First-principles data

Compound & Case & Theory & Remark & q (stable for all E$_{F}$ in the 4H-SiC gap) [e] \\
\hline
C_Si near the SiO$_{2}$/4H-SiC polar-face interfaces (model 3) & Si-terminated (0001) 4H-SiC/SiO$_{2}$ interface 1, site 5.8 Å from it on the 4H-SiC side, bonded to 4 C & HISS & one site in one model; shallow levels aren't counted & 0.00 \\